Calculated properties

rhombohedral Na4Dy3PuS8 (R-3m) by r2SCAN => ΔE to next VB (same spin) 0.05 eV, E_VBM − E_VBM(opposite spin) 1.45 eV
tetragonal ScMg4In5 (P4/mmm) by r2SCAN => dNN(Mg–In) 3.13 Å, dNN(Sc–In) 3.14 Å